Calculated properties

Crystal & Space group & System & Functional & Average distance between the defect P atom and 3 neighboring Si atoms [Å] \\
\hline
4H-SiC & #186 & $\mathrm{P_{C}}$–$\mathrm{V_{C}}$ center, 4H, q = +1, Cs symmetry & RPBE at r2SCAN's lattice & 2.174 \\